First-principles data

Within DFT-r2SCAN, MoInBiO₆ (P3̄1c) is found to have an atomic volume of 13.6 Å³ per atom.
Sr2CaSnH2 (Cmcm) was studied in r2SCAN+rVV10, where its modulus of the calcium nuclear quadrupole coupling e²Qq/h equals 1.78 MHz, its highest NQR transition frequency for Ca equals 0.353 MHz, its EFG Vzz (Sn) equals -6.15 ×10²¹ V/m², its EFG asymmetry (Sn) equals 0.60, its EFG Vzz (H) equals -0.056 ×10²¹ V/m² and its EFG asymmetry (H) equals 0.39.
Within DFT-r2SCAN, ScRh3Si2 (Imma) is found to have an average net Bader charge per Sc atom of 1.70 e, an average net Bader charge per Rh atom of -1.00 e and an average net Bader charge per Si atom of 0.65 e.
(NH4)2Zn(H2P2O7)2·2H2O (P-1) was studied in r2SCAN+rVV10, where its hole effective mass at 10° from the b axis equals 8.5 m₀ and its hole effective mass at 21 degrees from the crystallographic c direction equals 20 m₀.
ZnBa₂Se₂F₂ (P4̄m2) was studied in DFT-r2SCAN, where its energy offset between the first and second valence bands equals 0.00 eV.
Sc₉S₂ (Cmc2₁) was studied in DFT-r2SCAN, where its atomic volume equals 21.2 Å³ per atom.
NaAgHfCl6 (P-31c) was studied in r2SCAN+rVV10, where its C11 equals 40.3 GPa, its C12 equals 24.2 GPa, its C13 equals 17.2 GPa, its C33 equals 30.4 GPa, its C44 equals 12.1 GPa and its C15 equals 2.6 GPa.
Within r2SCAN+rVV10, C₁₄H₁₆AuS₆ (P1̄) is found to have a C11 of 34.9 GPa, a C12 of 8.9 GPa, a C13 of 17.9 GPa, a C22 of 25.2 GPa, a C23 of 4.1 GPa and a C33 of 21.4 GPa.
Zn₂IrSr (R3m) was studied in DFT-r2SCAN, where its density of states at the Fermi level equals 0.46 per eV per atom.
Within DFT-r2SCAN, Sm3Si2O6Cl5 (C2/m) is found to have a bulk modulus K of 52 GPa.
AgK₃O₂ (Pnnm) was studied in DFT-r2SCAN, where its shortest Ag–O bond length equals 2.02 Å and its shortest K–O bond length equals 2.58 Å.
IrCoSe₆ (P1̄) was studied in DFT-r2SCAN, where its αs (opaque sample) equals 52 %, its luminous transmittance of a 10 nm thick film equals 24 %, its width of the energy range where the principal components of Re ε differ in sign equals 0.00 eV and its average interband contribution to Im(ε) in the 800–2500 nm range equals 13.